First-principles data

Formula	Symmetry	Theory	Volume [Å³/atom]
Al2N8Sc3Y3	R3m, rhombohedral	HISS	11.6